DFT results

* TiO2:Ca,F (rutile, 1 Ca_Ti + 2 F_O in 8 f.u.), lowest arrangement found, stress-free, space group P1, the ideal rutile cell's axes a ≤ b, single domain at 0 K and fixed strain: GGA-PBEsol (remark: the same calculation in r2SCAN+rVV10 missed its lab check; the cell is polar, so this may be a frozen ferroelectric's response; undoped rutile TiO2 comes out much too soft) permittivity between fields of ±1 MV/cm (along c) 75.6, polarization induced by 1 MV/cm (along c, in the stiffer sense) 6.27 μC/cm², energy density stored at 1 MV/cm (along c, in the stiffer sense) 3.07 J/cm³, polarization induced by 1 MV/cm (along c, in the softer sense) 6.94 μC/cm², energy density stored at 1 MV/cm (along c, in the softer sense) 3.53 J/cm³
* otherwise H-covered Si0.25Ge0.75(001)-2×1, band of the umbrella of GeH3 bonded to Si (2 modes per cell) at the reacting site after the step Ge2H6(g) → GeH3* + GeH3* (at the two atoms of one dimer (bare Si and bare Si)), 2.5 nm² cell: GGA-PBEsol (remark: not checked against measurements; the product may have lower forms; rough, from few k-points) infrared intensity (per cell, summed over both in-plane directions) 260 km/mol
* zinc blende AlN with Er on 41.7% of the cation sites, stress-free, one quasi-random Al28Er20N48 cell: r²SCAN (remark: not checked against measurements) lattice constant a 4.711 Å
* gas-phase dissociative electron attachment e⁻ + Ta(allyl)Cl4 → Ta(allyl)Cl3 + Cl⁻: r2SCAN-D4//ωB97X-D3(BJ) (remark: not checked against measurements) thermochemical threshold energy at 0 K -0.19 eV
* amorphous SiO2 with 4.1 OH per nm², reaction O-H* + MoCp2H2 → O-MoH(C5H5)2* + H2 (MoCp2H2 = bis(cyclopentadienyl)dihydridomolybdenum) at a full inhibitor layer of bis(dimethylamino)dimethylsilane (bound by SiMe2(NMe2)2 + H* → SiC4H12N* + C2H7N; 2.1 per nm²), 1.45 nm² cell, gas at 10 Pa: transition-state theory on rev-vdW-DF2//r2SCAN+rVV10 (remark: not checked against measurements; a spectator ligand has slipped on or left its metal; an unconfirmed saddle; one patch of a glass that a learned potential made; the slab has a lower form; with estimated vibrations) Arrhenius activation energy of the reaction from the adsorbed state (250 °C) 3.03 eV, log10 of the rate constant of the reaction from the adsorbed state in s⁻¹ (250 °C) -16.4, log10 of the reverse rate constant in s⁻¹ (250 °C) -7.1, log10 of the reaction probability per collision (250 °C) -27.2
* parallel-stacked bilayer BN sliding from the Ab Bc to the Ab Ca configuration, at -4% biaxial strain, sites lettered from the bottom, anions in capitals: rev-vdW-DF2 (remark: not checked against measurements) lattice constant (fixed at the lone layer's with this strain) 2.408 Å, change in the electrostatic potential step (vacuum above minus below) -220.5 mV, switchable 2D polarization (half the magnitude of the change in the vertical dipole per area) 0.976 pC/m, 2D elastic constant C11 of one layer 371.9 N/m, 2D elastic constant C12 of one layer 122.1 N/m
* AlCl3 on the fluorinated β-Ga2O3(010) surface carrying 2.9 terminal and 8.7 bridging F atoms per nm², coverage 0.73 per nm², intact: r2SCAN+rVV10 (remark: not checked against measurements; counts from the monomer, though the vapour can be largely dimers; the surface is metastable, as it has a lower form) adsorption energy (negative if bound) -2.55 eV
* amorphous In2O3, O atom (bonded to 4 In; 3.19 Å from the defect) at an O vacancy (charge 0; the missing O was bonded to 4 In; nearest metals In at 1.8 Å, In at 2.2 Å, In at 2.9 Å, In at 3.0 Å and In at 3.1 Å): HSE06 on r2SCAN geometries (remark: such values missed their lab check; a learned potential made the glass; it may ionize in a larger cell; includes a lasting rearrangement of the glass; the sign means little, as η is near 1) quadrupole coupling C_Q of ¹⁷O -2.02 MHz
* amorphous ternary oxide containing gallium and zinc in a mole ratio of 1 to 2, Zn atom (neighbours O at 1.92, 1.95, 2.00 and 2.12 Å; nearest metal Zn at 2.77 Å; 5.04 Å from the defect) at an O vacancy (charge +1; the missing O was bonded to 1 Ga and 3 Zn; nearest metals Ga at 2.0 Å, Zn at 2.1 Å, Zn at 2.3 Å, Zn at 2.4 Å and Zn at 3.5 Å): LAK on r2SCAN geometries (remark: not checked against measurements; a learned potential made the glass; the isotropic part lacks core polarization; this form is never the stable one in HSE06) isotropic ⁶⁷Zn hyperfine coupling 15.4 MHz, principal ⁶⁷Zn hyperfine value (smallest in size) 14.5 MHz, principal ⁶⁷Zn hyperfine value (middle in size) 14.9 MHz, principal ⁶⁷Zn hyperfine value (largest in size) 16.9 MHz
* a parallel bilayer of MoS2 with its upper layer shifted 5/12 of the cell's long diagonal from AbA AbA stacking, under a vertical pressure of 0.5 GPa, sites lettered from the bottom, anions in capitals, AbA BcB is at 1/3: r2SCAN+rVV10 (remark: not checked against measurements) energy (enthalpy) relative to AbA BcB stacking 9.81 meV per unit cell, interlayer spacing between the facing atomic planes 3.104 Å, electrostatic potential step (vacuum above minus below) -40.2 mV
* the aqueous cleavage of the Ga-P bond of Ga(OH)2(H2O)-PH2 (a cluster model of GaP) by water, 6 further explicit waters, in pure water, hydrolysis: r2SCAN-D4/SMD//B3LYP-D4 (remark: this method missed its lab check; includes the metal's uptake of water; the metal may hold too few waters) Gibbs energy of the reactant complex relative to the separated reactants (25 °C) -23.2 kJ/mol, Gibbs energy of the first transition state relative to the separated reactants (2 H transfers, 25 °C) 28.2 kJ/mol, Gibbs energy of the intermediate relative to the separated reactants (with the bond whole and no new group other than water on the metal, 25 °C) 8.2 kJ/mol, Gibbs energy of the product complex relative to the separated reactants (25 °C) -25.5 kJ/mol
* the gas-phase dissociation NbFCl4 → NbCl4 + F: B2GP-PLYP-D3(BJ)//ωB97X-D3(BJ) (remark: not checked against measurements) bond dissociation energy at 0 K 4.58 eV